{"formula": "orthorhombic SrCaCdAsSb", "sg": "Cmc2_1", "xc": "r²SCAN", "cell volume per atom [Å^3/atom]": 30}